compound; symmetry; system; method; remark; result
ScZrRuCo; F-43m, no. 216; -; PET-OMat-S (machine-learned potential); -; volume per atom 16.4 Å³/atom
V7Rh; Im-3m, no. 229; Pt incorporated on the Rh sublattice, 1 in 4; r2SCAN+rVV10; -; DOS near E_F (about ±0.4 eV) 1.153 states/eV per atom
Y3ScO6; R-3, no. 148; P incorporated on the O sublattice (site 2 of 2), 1 in 24; LDA; doubtful: it includes the strain energy of another functional's geometry; substitution energy 7.31 eV
NbSn5; Pmma, no. 51; Ta incorporated on the Nb sublattice, 1 in 4; BLYP; doubtful: it includes the strain energy of another functional's geometry; substitution energy 0.52 eV
Na3BrI2; Immm, no. 71; (010) facet, 9.4 Å film; PBEsol; -; E_vac − E_CBM 2.21 eV
MgZn2S3; Cmc21, no. 36; (100) facet, 17.4 Å film; HISS; -; VBM depth below vacuum 7.56 eV
Ca3Ga2O6; I4/mmm, no. 139; (101) facet, 7.4 Å film; HSE12; -; VBM depth below vacuum 6.64 eV
BaCoAuP; P4/nmm, no. 129; (100) facet, 3.8 Å film; r2SCAN; -; largest atomic spin magnetic moment 0.839 Bohr magnetons
potassium lanthanum sulfide; R-3m, no. 166; (11-20) facet, 10.6 Å film; r2SCAN; -; E_vac − E_CBM 1.93 eV
MnPt4Co5; P4/m, no. 83; -; r2SCAN; -; net magnetization 1.49 μ_B/atom
TiPtSi2; Pmn21, no. 31; Ge incorporated on the Si sublattice (next to 4 Pt, 3 Si and 3 Ti), 1 in 16; HSE06; doubtful: it includes the strain energy of another functional's geometry; substitution energy 0.55 eV
Ca2HgI4; R-3m, no. 166; nanosheet, 1 layer; HSE06; -; conduction-band effective mass 0.56 mₑ